DFT results

| formula | space group | theory | electronic DOS in a window of about ±0.2 eV centered on the Fermi energy [states/eV per atom] | spin polarization near EF [%] | max. atomic spin moment ms [μB] | expt. |
|---|---|---|---|---|---|---|
| LaFeO3 | Pm-3m | PBE | 0.469 | -61.97 | 2.314 | LaFeO3 (Pnma): ordered moment 4.6 μB (for Fe) |